bare Cu(111), reaction HfCp(NMe2)3 → C11H22HfN3* + H* (by C-H scission; HfCp(NMe2)3 = (cyclopentadienyl)tris(dimethylamido)hafnium) at a full inhibitor layer of CF3COOH (bound by CF3COOH → C2O2F3* + ½ H2; 6.1 per nm²), 1.48 nm² cell | optB88-vdW//r²SCAN+rVV10 (remark: not checked against measurements; a surface atom is drawn up, over an unknown barrier; the inhibitors move aside, over an unknown barrier) | reaction energy (from the separated reactants to the adsorbed products): 0.71 eV
Ru(EtCp)(dmpd) adsorbed on Ru(10-11), dmpd: 2,4-dimethylpentadienyl | r²SCAN+rVV10//rev-vdW-DF2 (remark: the same calculation in rev-vdW-DF2 missed its lab check on binding energies) | harmonic free energy of adsorption at 10 Pa (200 °C): -0.99 eV | harmonic free energy of adsorption at 10 Pa (300 °C): -0.70 eV | harmonic free energy of adsorption at 10 Pa (400 °C): -0.41 eV
gas-phase dissociative ionization e⁻ + MoO(OMe) → Mo(OMe)⁺ + O + 2 e⁻ | CCSD(T)//ωB97X-D3(BJ) (remark: not checked against measurements; some of this molecule's thresholds have a large triples correction) | thermochemical threshold energy at 0 K: 13.99 eV
an isolated pair of neutral Ga and Rb atoms, lowest electronic state found, relative to the separate atoms | scalar-relativistic CCSD(T) (remark: not checked against measurements) | interaction energy (2.6 Å apart): 0.320 eV | interaction energy (2.8 Å apart): 0.042 eV
rutile TiO2 with 1 Ba for Ti and 2 Ta for Ti in 16 formula units, lowest arrangement found, stress-free, space group P1, the ideal rutile cell's axes a ≤ b, single domain at 0 K and fixed strain | r²SCAN+rVV10 with PBEsol's Born charges and ε∞ (remark: this method missed its lab check; the rutile cell is partly reconstructed; the rutile cell can't hold a distortion that may lower it; the cell is polar, so this may be a frozen ferroelectric's response; undoped rutile TiO2 comes out much too soft) | permittivity between fields of ±1 MV/cm (along c): 182 | polarization induced by 1 MV/cm (along c, in the stiffer sense): 14.06 μC/cm² | energy density stored at 1 MV/cm (along c, in the stiffer sense): 6.74 J/cm³ | polarization induced by 1 MV/cm (along c, in the softer sense): 18.02 μC/cm² | energy density stored at 1 MV/cm (along c, in the softer sense): 9.76 J/cm³
amorphous In-Ga-Zn oxide (In:Ga:Zn = 1:1:4), O atom (neighbours Zn at 1.97 Å (which has 3 O), Ga at 1.97 Å (5 O), Zn at 2.03 Å (4 O), In at 2.19 Å (6 O); 2.66 Å from the defect) at an O vacancy holding one H (charge -1; as H on metal; the missing O was bonded to 1 Ga and 2 Zn; nearest metals Zn at 1.6 Å, Zn at 1.7 Å, Zn at 2.1 Å, Zn at 2.2 Å and Zn at 3.3 Å) | r²SCAN ΔSCF (remark: not checked against measurements; a learned potential made the glass; it may ionize in a larger cell; metals trap two of the electrons, and in HSE06 such forms are almost never as stable as charge +1; includes a lasting rearrangement of the glass; without the cell's charged background, about 0.2 eV higher per unit of positive charge) | core-level O 1s binding-energy shift (relative to its element's mean in the defect-free film): -0.18 eV
CH₃O(ads) layer on NiSi(010) (Ni/Si-term., b < a < c), 1.16 nm² cell | RPBE//rev-vdW-DF2 (remark: not checked against measurements; the surface itself rearranges; at best metastable in rev-vdW-DF2; may be far too high, as forms that rebuild the surface were set aside) | mean formation energy per adsorbate (11.3 per nm², against CH4(g), H2O(g) and H2(g)): 1.60 eV | mean formation energy per adsorbate (12.1 per nm², against CH4(g), H2O(g) and H2(g)): 1.91 eV
amorphous HfO2, reaction Hf-O + H2O → Hf-OH + H-O of one molecule with one Hf-O bond, at one 2.48 Å bond picked as typical, with the attacked Hf bonded to 7 O, and the leaving O to 3 Hf at angles of 96° and 138° to the bond | r²SCAN+rVV10 (remark: a learned potential made the glass; other bonds change too; includes a lasting rearrangement of the glass) | zero-point correction to the energy of the molecule beside the bond before it reacts (relative to the free gas and the empty glass): 0.12 eV | zero-point correction to the transition-state energy (relative to the free gas and the empty glass): 0.04 eV
c-silicon, B–Mn complex (B_Si–Mnᵢ), charge 0, spin 2, about Cs symmetry, nucleus: Si with 4 Si at 2.35 to 2.47 Å and 1 Mn at 2.41 Å, 2.41 Å from the atom with the most spin | HSE06 | net spin on the atom (in its Voronoi cell): 0.053 electrons | net s spin on the atom (in its PAW sphere): -0.005 electrons | net p spin on the atom (in its PAW sphere): 0.018 electrons
In-substituted wurtzite AlN (8.33% cation-site substitution), (0001) film at -2% biaxial strain, one quasi-random Al44In4N48 cell, single domain | r²SCAN+rVV10 | clamped-ion piezoelectric constant e33: -0.57 C/m² | internal-strain part of the piezoelectric constant e33: 1.69 C/m² | clamped-ion elastic constant C33: 504 GPa
the gas-phase oxidative addition MoCp(CO)(NO) + CH4 → MoH(CH3)Cp(CO)(NO) | transition-state theory with Eckart tunneling on PW6B95-D3(BJ)//ωB97X-D3(BJ) (ωB97X-V for some structures) (remark: the same calculation in ωB97M-V missed its lab check on rates; may be far slower at low pressure) | log10 of the rate constant in cm³ molecule⁻¹ s⁻¹ (100 °C, high-pressure limit): -14.1 | log10 of the rate constant in cm³ molecule⁻¹ s⁻¹ (200 °C, high-pressure limit): -13.9 | log10 of the rate constant in cm³ molecule⁻¹ s⁻¹ (300 °C, high-pressure limit): -13.8 | log10 of the rate constant in cm³ molecule⁻¹ s⁻¹ (400 °C, high-pressure limit): -13.6
isolated V⁰–Cs⁰ atom pair, lowest electronic state found, the interaction energy over the bare nuclei's repulsion | scalar-relativistic r²SCAN (remark: not checked against measurements) | screening function (0.7 Å apart): 0.0248 | screening function (0.8 Å apart): 0.0179 | screening function (0.9 Å apart): 0.0132
surface reaction CHCCHCHC(a) → CCHCHC(a) + CH(a) over Al-terminated TiAl(110) (γ phase) | r²SCAN+rVV10//rev-vdW-DF2 (remark: not checked against measurements; the slab's lower magnetic state isn't used) | reaction energy (each species adsorbed separately): -0.53 eV
reaction Ti(N(CH3)2)2Cp(NH)* → Ti(HN(CH3)2)(N(CH3)2)CpN* on N/Ti-terminated TiN(100) | harmonic transition-state theory on rev-vdW-DF2 (remark: this method missed its lab check on barriers; a much lower path may exist) | log10 of the forward rate constant in s⁻¹ (200 °C): -5.3 | log10 of the forward rate constant in s⁻¹ (300 °C): -1.6 | log10 of the forward rate constant in s⁻¹ (400 °C): 1.0 | log10 of the backward rate constant in s⁻¹ (300 °C): 7.1
Rh (rhodium) (space group Fm3̄m), substitutional-interstitial Al-O pair (Al on the Rh site), 108-site supercell, 3.22 Å apart, sharing 2 host neighbours, O beside 4 Rh | RPBE on rescaled r²SCAN geometries (remark: not checked against measurements; the interaction reaches far, so further shells and periodic images may matter) | binding energy (positive if they attract): -0.047 eV
gas-phase ion-pair formation e⁻ + AlH(OMe)2 → AlH(OMe)⁺ + OCH3⁻ + e⁻ | r²SCAN-D4//ωB97X-D3(BJ) (remark: not checked against measurements) | thermochemical threshold energy at 0 K: 10.22 eV
InAs (indium arsenide) (space group F4̄3m), substitutional Cd solute on the In site at a coherent (111) twin boundary, a rotation twin, charge -1 | HSE06 on r²SCAN geometries (remark: not checked against measurements) | segregation energy (on the site nearest the fault plane, negative if bound, from the side of the polar fault on which the guest's energy is lower): 0.001 eV | segregation energy (on the lowest site near the fault, negative if bound, from the side of the polar fault on which the guest's energy is lower): -0.001 eV
bare W(110) versus amorphous Si3N4 with 4.3 NH2 and 4.3 NH per nm², initial uptake of tetrakis(dimethylamido)molybdenum after the inhibitor aniline (100 Pa; a full layer wherever it stays), precursor at 10 Pa | transition-state theory on rev-vdW-DF2//r²SCAN+rVV10 (no better than guessing on published processes) (remark: this method missed its lab check on sticking probabilities; first steps on ideal surfaces, not a film's selectivity; one patch of a glass that a learned potential made; the reference surface relaxed to a lower form; the slab has a lower form; this approach missed its lab check on selectivity; uptake on W(110) may be too high) | log10 of the uptake rate on W(110) over that on Si3N4 (150 °C): -0.3 | log10 of the uptake rate on W(110) over that on Si3N4 (250 °C): -0.8 | log10 of the uptake rate on W(110) over that on Si3N4 (350 °C): -1.2
gaseous BN⁻, doublet, anion of: boron mononitride | ωB97X-D3(BJ) | zero-point energy: 0.109 eV | harmonic wavenumber: 1763 cm-1
gas-phase dissociation SnMeCl → SnMe + Cl | B2GP-PLYP-D3(BJ)//ωB97X-D3(BJ) (remark: not checked against measurements) | bond dissociation energy at 0 K: 3.97 eV
P42/nmc tetragonal ZrO₂ containing 6.25% lanthanum and 6.25% tantalum on the metal sites, clamped to the polar phase's (001) plane at -2% biaxial strain, in its own lowest orientation, one quasi-random Zr28La2Ta2O64 cell | r²SCAN+rVV10 | density: 6.452 g/cm³ | effective polar phonon frequency: 213 cm-1
EI fragmentation Ru(CO)(PF₃) + e⁻ → [PF₃]⁺ + Ru(CO) + 2e⁻ (gas phase) | r²SCAN-D4//ωB97X-D3(BJ) (remark: not checked against measurements; a ground state's spin is unsure) | thermochemical threshold energy at 0 K: 12.86 eV
Rh in place of one Ni atom 0.2 Å below the Al/Ni-terminated NiAl(110) surface | r²SCAN+rVV10 on rescaled rev-vdW-DF2 geometries (remark: the same calculation in rev-vdW-DF2 missed its lab check on pure metals) | substitution energy (Rh taken from solid Rh, Ni returned to ferromagnetic solid Ni): -0.84 eV | segregation energy (from the like site 4.2 Å deep, negative if this site is favored): -0.13 eV
amorphous 1:2:1 indium-gallium-zinc oxide, O atom (neighbours Ga at 1.86 Å (which has 5 O), Zn at 1.88 Å (4 O), In at 2.20 Å (5 O); 3.08 Å from the defect) at an O vacancy (charge 0; the missing O was bonded to 3 In; nearest metals In at 1.8 Å, In at 2.0 Å, In at 2.6 Å, Ga at 3.4 Å and Ga at 4.0 Å) | LAK ΔSCF on r²SCAN geometries (remark: not checked against measurements; a learned potential made the glass; includes a lasting rearrangement of the glass) | core-level O 1s binding-energy shift (relative to its element's mean in the defect-free film): -1.12 eV
single Al impurity atom in glassy SiOₓ with x = 1.5, mean over cells' lowest sites | r²SCAN+rVV10 on r²SCAN geometries (remark: not checked against measurements; the glass is a bond-switching model; inside a band) | transition level above valence band (+3/+1): -0.39 eV
NbO(O₂)₂(OH)²⁻ ion in water solution, roughly pentagonal pyramidal, singlet, ligand bound by 4 O; ligand, in any protonation state: peroxide | B3LYP-D4/C-PCM with no outer waters | O-H bond length of the most positive H: 0.969 Å | zero-point energy: 67.9 kJ/mol | coordination number of Nb: 6
gas-phase dissociation Te(iPr)F → Te(iPr) + F | B2GP-PLYP-D3(BJ)//ωB97X-D3(BJ) (remark: not checked against measurements; a structure keeps a stray imaginary mode) | bond dissociation energy at 0 K: 3.52 eV
α-cristobalite SiO2(101) with 4.9 single silanols per nm², reaction O-Si(nPr)Cl2* + H → O-Si(nPr)Cl* + HCl (ligand's removal by a hydrogen atom; following O-H* + Si(nPr)Cl3 → O-Si(nPr)Cl2* + HCl; the grafted Si is bonded to one O of the surface), 1.63 nm² cell | r²SCAN+rVV10 (remark: not checked against measurements) | adsorption energy before reaction (negative if bound): -0.04 eV | reaction energy (from the separated reactants to the separated products): 0.41 eV | reaction energy (from the separated reactants to the adsorbed products, before desorption): 0.08 eV | desorption energy of the gaseous product: 0.33 eV
Si-H cleavage by OH⁻(aq) in Si(SiH₃)₂(OH)-H (cluster model for Si), 3 further explicit waters, etchant at 1 mol/L, associative path | PBE0-D3(BJ)/SMD//B3LYP-D4 (remark: this method missed its lab check) | Gibbs energy of the reactant complex relative to the separated reactants (25 °C): -14.7 kJ/mol | Gibbs energy of the first transition state relative to the separated reactants (Si-O forms, 25 °C): 44.0 kJ/mol | Gibbs energy of the intermediate relative to the separated reactants (adduct, 25 °C): 19.6 kJ/mol | Gibbs energy of the second transition state relative to the separated reactants (Si-H breaks and 2 H transfers, 25 °C): 37.1 kJ/mol | Gibbs energy of the product complex relative to the separated reactants (25 °C): -76.3 kJ/mol
C54 titanium disilicide, Cr–vacancy complex (CrTi–VTi), in the lowest form on its migration path | RPBE (remark: a rival form or path lies close; not checked against measurements) | relaxation volume: -11.6 Å³
Al1 Au2 Hf3 (space group Fd3̄m), r2SCAN structure | r²SCAN with spin–orbit coupling + Boltzmann transport with a constant relaxation time (remark: the same calculation in r2SCAN missed its lab check on Hall coefficients for a constant mean free path) | ordinary weak-field Hall coefficient at 295 K (negative if electron-like): 5.30 ×10⁻¹⁰ m³/C
ZnInGaO₄ (indium gallium zinc oxide) (space group R3m), Mg interstitial defect (Mgᵢ), ordered model, charge +2, no free-carrier scattering, 1e20 defects/cm³, averaged over directions | HSE06 (partly with r²SCAN force constants) + T-matrix and Boltzmann transport (remark: the same calculation in r2SCAN missed its lab check on dopants that give free carriers; the defect's scattering is probably a little low; the real, disordered material conducts heat much less well) | lattice thermal conductivity at 300 K (with only the defect's force-constant change, as if it had no mass): 20.1 W/(m K)